With r²SCAN + T-matrix and Boltzmann transport, we obtain for an Ir_C center in 3C-silicon carbide (charge state +1, free-carrier scattering neglected) (remark: this method missed its lab check on dopants that give free carriers; the defect's scattering is probably a little low; rough, as it's largely extrapolated to long waves) a phonon thermal conductivity at room temperature and a defect density of 1 × 10²¹ cm⁻³ of 41.8 W/m·K.